DFT results

GGA-PBEsol gives tin incorporated on the gallium sublattice (site 5 of 5) in Ga5AlN3As3 (#156) (site fraction 1/15) a D(E) averaged from about 0.4 eV below to about 0.4 eV above E_F of 0.142 states/eV per atom.